Simulation summary

hydroxylated monoclinic HfO2(-111), with 2.3 terminal OH and 2.3 bridging OH per nm², band of the Si-O stretch of O bonded to Hf and Si (mixed with the skeletal bend at Si bonded to three C and O; bend of OH bonded to two Hf; one mode per cell) at the reacting site after the step O-H* + SiMe3Cl → O-SiMe3* + HCl, 1.3 nm² cell
functional: r²SCAN+rVV10
remark: not checked against measurements; the product may have lower forms
IR intensity per cell with the field normal to the surface: 170 km/mol

H-terminated Si(110) (apart from the reaction site), band of the bend of SiH bonded to three Si (6 modes per cell) at the reacting site before the step SiHCl3(g) → SiHCl2* + Cl* (at two bonded surface atoms (bare Si and bare Si)), 1.3 nm² cell
functional: r²SCAN+rVV10
remark: not checked against measurements; this method's intensities are noisy on Si and Ge, and weak ones by twofold or more
IR intensity per cell with the field normal to the surface: 3.5 km/mol

Ge(100)-(2×1), with one OH and one H on each dimer, and every OH on the same side of the row, band of the skeletal bend at N bonded to two C and Hf (mixed with the skeletal bend at Hf bonded to three N and O; rock of CH3 bonded to C; 2 modes per cell) at the reacting site after the step O-H* + Hf(NEtMe)4 → O-Hf(NEtMe)3* + HNEtMe, 1.3 nm² cell
functional: r²SCAN+rVV10
remark: not checked against measurements; this method's intensities are noisy on Si and Ge, and weak ones by twofold or more; the product may have lower forms
IR intensity per cell with the field normal to the surface: 3.5 km/mol

(101) surface of α-cristobalite SiO2 with 4.9 Q³ silanols/nm², band of the skeletal bend at CH bonded to two C and Hf (the lower in wavenumber of 2 such; 2 modes per cell) at the reacting site after the step O-H* + Hf(MeCp)2Me(OMe) → O-Hf(MeCp)2(OMe)* + CH4, 1.6 nm² cell
functional: PBEsol
remark: not checked against measurements; the product may have lower forms; rough, from few k-points
IR intensity per cell summed over both in-plane directions: 4.5 km/mol

H2S-covered zinc-blende ZnS(110) (one molecule per topmost Zn, degree of dissociation into SH and H equal to 1/3), band of the torsion of SH bonded to Zn (mixed with the bend of SH bonded to three Zn; the higher in wavenumber of 2 such; one mode per cell), 1.2 nm² cell
functional: r²SCAN+rVV10
remark: not checked against measurements
IR intensity per cell with the field normal to the surface: 0.1 km/mol

bare beta-Si3N4 (0001), band of the antisymmetric deformation of CH3 bonded to N (mixed with the scissor of CH2 bonded to C and N; antisymmetric deformation of CH3 bonded to C; the higher in wavenumber of 2 such; 7 modes per cell) at the reacting site after the step Hf(NEtMe)4 → Hf(NEtMe)3* + NEtMe*, 1.5 nm² cell
functional: rev-vdW-DF2
remark: not checked against measurements; the product may have lower forms
IR intensity per cell with the field normal to the surface: 20 km/mol

α-Al2O3(0001) (hydroxylated, bridging OH: 15.3 nm⁻²), band of the bend of OH bonded to Hf (mixed with the bend of OH bonded to two Al; one mode per cell) at the reacting site after the step O-HfCl3* + H2O → O-HfCl2(OH)* + HCl (earlier: HfCl4 binds at O-H and loses Cl as HCl), 1.4 nm² cell
functional: PBEsol
remark: not checked against measurements; the product may have lower forms; less sure, as it couples to atoms that were held
IR intensity per cell with the field normal to the surface: 0.2 km/mol

hydroxylated (111) surface of bixbyite In2O3 with a bridging OH density of 3.4 nm⁻², band of the bend of OH bonded to three In (the lower in wavenumber of 2 such; 3 modes per cell), 1.8 nm² cell
functional: PBEsol
remark: not checked against measurements; rough, from few k-points
IR intensity per cell summed over both in-plane directions: 490 km/mol

bare AlN(10-10), band of the rock of CH3 bonded to Al and Si (mixed with the rock of CH3 bonded to Si; skeletal bend at Al bonded to four N; one mode per cell) at the reacting site after the step SiMe3(NMe2) → SiMe3* + NMe2*, 0.9 nm² cell
functional: rev-vdW-DF2
remark: not checked against measurements; the product may have lower forms
IR intensity per cell with the field normal to the surface: 0.0 km/mol

hydroxylated MgO(111), with 13.1 bridging OH per nm², band of the antisymmetric C-H stretch of CH3 bonded to Si (6 modes per cell) at the reacting site after the step O-H* + SiMe3(NMe2) → O-SiMe3* + HNMe2, 0.9 nm² cell
functional: r²SCAN+rVV10
remark: not checked against measurements; the product may have lower forms
IR intensity per cell with the field normal to the surface: 40 km/mol

bare (0001)-oriented Ru, band of the skeletal bend at N bonded to two C, Hf and Ru (the lower in wavenumber of 2 such; one mode per cell) at the reacting site after the step Hf(NMe2)4 → Hf(NMe2)3* + NMe2*, 1.0 nm² cell
functional: r²SCAN+rVV10
remark: not checked against measurements; the product may have lower forms
IR intensity per cell with the field normal to the surface: 1.1 km/mol